Computed values

When the reaction HCl(g) → Cl(surface) + 1/2 H2(g) on initially bare Au(111), after adsorbing 10.3 Cl per nm² (0.87 nm² cell) is calculated with r2SCAN+rVV10 (remark: this method missed its lab check; a rebuilt layer, which a real surface needn't reach), the cumulative average reaction energy up to this coverage, starting from zero is -0.04 eV.

When an adlayer of MoCp on Si-terminated Mo5Si3(110) (simulation cell of 1.01 nm² in the surface plane) is calculated with rev-vdW-DF2, the eΦ at an adsorbate coverage of 1.0 per nm² is 4.37 eV, the average Bader charge per adsorbate at a coverage of 1.0 nm⁻² is 0.24 e, the eΦ at an adsorbate coverage of 2.0 per nm² is 4.11 eV, the average Bader charge per adsorbate at a coverage of 2.0 nm⁻² is 0.20 e, the eΦ at an adsorbate coverage of 3.0 per nm² is 3.98 eV and the average Bader charge per adsorbate at a coverage of 3.0 nm⁻² is 0.14 e.